We ran r2SCAN on Ge diffusion in bulk fcc Cu (remark: this method missed its lab check) and found that its energy of Ge in the substitutional position above its ground-state configuration there is 0.00 eV and its substitutional germanium–copper vacancy pair energy relative to the most stable germanium state there is 0.95 eV.